DFT results

body-centered cubic Nb, Nb-vacancy-assisted migration of Nb-site Mg, path: the lowest for long-range travel; RPBE (remark: a rival form or path lies close; the same calculation in PBEsol missed its lab check); volume of migration, defined as +∂E$_m$/∂p -0.1 Å³; biaxial strain sensitivity of the activation energy for migration, (110) plane, tension positive, signed minimum over orientations -72 meV/%; strain derivative of the migration barrier for biaxial strain in the (110) plane (tensile positive), maximum over orientations 57 meV/%; min. dE_m/dε over orientations (uniaxial stress ∥ [100], tensile ε > 0) -8 meV/%; largest (most positive) strain coefficient of the migration energy among orientations, under uniaxial tension along [100] 5 meV/%
BN [F-43m], interstitial Mn ($\mathrm{Mn_{i}}$) diffusion, path: the lowest for long-range travel, charge +2; GGA-PBEsol (remark: a change of spin could lower the barrier; a rival form or path lies close; not checked against measurements); volume of migration, defined as +∂E$_m$/∂p 1.3 Å³; biaxial strain sensitivity of the activation energy for migration, (001) plane, tension positive, signed minimum over orientations -75 meV/%; strain derivative of the migration barrier for biaxial strain in the (001) plane (tensile positive), maximum over orientations 6 meV/%; min. dE_m/dε over orientations (uniaxial stress ∥ [110], tensile ε > 0) -158 meV/%; largest (most positive) strain coefficient of the migration energy among orientations, under uniaxial tension along [110] 164 meV/%
rutile GeO2 [P42/mnm], S migration by the interstitial mechanism, path: the lowest for long-range travel along one line, charge +2; HSE (remark: a rival form or path lies close; not checked against measurements); volume of migration, defined as +∂E$_m$/∂p 1.7 Å³; dE_m/dε for in-plane biaxial strain, (001) plane (ε > 0 in tension) -238 meV/%; min. dE_m/dε over orientations (uniaxial stress ∥ [100], tensile ε > 0) -79 meV/%; largest (most positive) strain coefficient of the migration energy among orientations, under uniaxial tension along [100] -52 meV/%
Ni [Fm-3m], He migration by the interstitial mechanism, path: the lowest for long-range travel; RPBE (remark: this method missed its lab check); volume of migration, defined as +∂E$_m$/∂p -0.2 Å³; biaxial strain sensitivity of the activation energy for migration, (111) plane, tension positive, signed minimum over orientations -8 meV/%; strain derivative of the migration barrier for biaxial strain in the (111) plane (tensile positive), maximum over orientations 15 meV/%; min. dE_m/dε over orientations (uniaxial stress ∥ [100], tensile ε > 0) 0 meV/%; largest (most positive) strain coefficient of the migration energy among orientations, under uniaxial tension along [100] 3 meV/%